Calculated properties

Q: What does rev-vdW-DF2 give for atomic H adsorbed on Si-terminated CoSi2(111) precovered with 2.7 (Cp) per nm² (lateral cell area: 1.49 nm²) (remark: the search may have missed a lower arrangement of the layer)?
A: The shortest H–Co bond length between adsorbate and surface is 1.59 Å and the shortest H–Si bond length between adsorbate and surface is 1.77 Å.